First-principles data

r²SCAN gives Mg₃ZrPd₁₂ (space group P4/mmm, No. 123) a CIELAB lightness of 82, an a* of -3, a b* (CIELAB color) of 0.00 and a CIELAB chroma C* of 3.
r²SCAN predicts that ScTa2Ru5B2 (space group Cmmm) has a CIELAB lightness of 79, an a* of 0.00, a b* (CIELAB color) of 0.00 and a CIELAB chroma C* of 1.